First-principles data

r2SCAN+rVV10 and HSE06 run on Na6MnSe4 in No. 186 finished: ε(0) = 8
r2SCAN meta-GGA run on barium yttrium tantalate in No. 87 finished: phonon contribution to the Helmholtz free energy (T = 50 K) = 52 meV atom⁻¹, phonon contribution to the Helmholtz free energy (T = 100 K) = 49 meV atom⁻¹, phonon contribution to the Helmholtz free energy (T = 200 K) = 35 meV atom⁻¹, phonon contribution to the Helmholtz free energy (T = 298 K) = 12 meV atom⁻¹, phonon contribution to the Helmholtz free energy (T = 600 K) = -97 meV atom⁻¹, phonon contribution to the Helmholtz free energy (T = 1000 K) = -299 meV atom⁻¹
HSE06 hybrid DFT run on BaCaO2 in No. 62 finished: ε_inf = 3.58, optical index n = 1.89, linear birefringence = 0.033, optical reflectivity at photon energies below E_g = 0.095, electronic part of the polarisability (α_el) = 7.77 Å³ per formula unit
r2SCAN and r2SCAN+rVV10 run on ZnV2O2F8 in No. 2 finished: max. polar LO freq. = 1143 1/cm